Calculations on an antiparallel bilayer of MgCl2 on H-MoTe2 midway between AbA BaC and AbA CbA stacking (stacking notation starts at the bottom, capitals mark anions, common in-plane lattice imposed on the layers) with rev-vdW-DF2 (remark: not checked against measurements; sensitive to the choice of valence shells) yield a total energy minus that of the AbA BaC stacking sequence of 12.33 meV per unit cell and an interlayer gap Δz between the interfacial atomic planes of 3.517 Å.
Calculations on an antiparallel bilayer of ZrS2 on H-MoTe2 in AbA CbA stacking (sites lettered from the bottom, anions in capitals, strained to a common lattice) with rev-vdW-DF2 (remark: not checked against measurements; rough, as the gap is nearly or fully closed; sensitive to the choice of valence shells) yield a total energy minus that of the AbA BaC stacking sequence of -22.11 meV per unit cell and an interlayer gap Δz between the interfacial atomic planes of 3.086 Å.